According to LAK on r2SCAN geometries, an In atom (bonded to 4 O; 3.10 Å from the defect) at an O vacancy (charge +2; the missing O was bonded to 2 In, 1 Ga and 1 Zn; nearest metals Zn at 1.9 Å, Ga at 2.0 Å, In at 2.3 Å, In at 3.1 Å and In at 3.6 Å) in amorphous InGaZnO4 of low density (5.24 g/cm³) (remark: such values missed their lab check, which had only other elements; a learned potential made the glass; includes a lasting rearrangement of the glass) has a quadrupole coupling C_Q of ¹¹⁵In of -190 MHz.